a-SiO$_2$ functionalized with OH at 4.1 groups/nm², C atom (bonded to 3 H and Al; one of 2 alike) of intact adsorbed AlHMe2, adsorbate coverage of 0.69 per nm² by HSE06 ΔSCF on r²SCAN+rVV10 geometries (remark: its lab check passed, but had no case like this; one small patch, and a learned potential made the glass; the surface is metastable, as it has a lower form; at best metastable, as a reacted form is lower) → C 1s BE (vs. E$_{vac}$ of the adsorbate-free surface, one-point calibration to experiment) 288.38 eV
Ru(0001) (clean surface), C atom (in C12H10Mo; bonded to 2 C and Mo, and to 2 Ru of the surface; one of 2 alike) of reacted Mo(C6H6)2 (split into C12H10Mo (on Ru) and 2 × H (on Ru)), adsorbate coverage of 0.99 per nm² by RPBE ΔSCF on r²SCAN+rVV10 geometries (remark: its lab check passed, but had no case like this; other products may be lower) → binding energy of the C 1s photoemission line (zero at the Fermi level, calibrated using one measured line) 284.12 eV
bare Mo(110), C atom (bonded to 3 H and Si; one of 3 alike) of intact adsorbed SiMe3(NEt2), coverage 0.89 per nm² by r²SCAN ΔSCF on r²SCAN+rVV10 geometries (remark: its lab check passed, but had no case like this) → binding energy of the C 1s photoemission line (zero at the Fermi level, calibrated using one measured line) 284.29 eV
a-HfO$_2$ functionalized with OH at 6.7 groups/nm², C atom (in CHO2; bonded to H and 2 O) of reacted HCOOH (split into CHO2 (on Hf) and H (on O)), adsorbate coverage of 0.84 per nm² by PBEsol ΔSCF on r²SCAN+rVV10 geometries (remark: its lab check passed, but had no case like this; one small patch, and a learned potential made the glass; other products may be lower; less sure, as electrons probably drifted into a level that the hole pulls down) → C 1s BE (vs. E$_{vac}$ of the adsorbate-free surface, one-point calibration to experiment) 292.74 eV